C4H3N3 (#7), 3 GPa / HSE06+D3(BJ) / lowest zone-centre optic mode frequency (negative when imaginary) 79.01 cm-1
La1 N2 O1 Ta1 (#154) / MACE-MPA-0 (machine-learned potential) / lowest zone-centre optic mode frequency (negative when imaginary) -112.3 cm-1
La2ZnPtO6 (R-3) / MACE-MPA-0 (machine-learned potential) / lowest zone-centre optic mode frequency (negative when imaginary) 24.73 cm-1
Ag6 Co5 Cu1 (#65) / EAM (force field) / lowest zone-centre optic mode frequency (negative when imaginary) 81.72 cm-1
Al2 Ni1 Ru1 (#123) / HSE06 / lowest zone-centre optic mode frequency (negative when imaginary) 163.3 cm-1
Ca2 Lu1 Ni7 P3 (#119) / r2SCAN / lowest zone-centre optic mode frequency (negative when imaginary) 77.73 cm-1
Ni13 Pd2 (#2) / PET-OMat-S (machine-learned potential) / lowest zone-centre optic mode frequency (negative when imaginary) 118.0 cm-1
Be1 Mg1 Se4 Zn2 (#121) / PBEsol / lowest zone-centre optic mode frequency (negative when imaginary) 78.03 cm-1 / average electronic part of the relative permittivity 6.355 / directionally averaged long-wavelength refractive index 2.521 / linear birefringence (e-ray index minus o-ray index) -0.014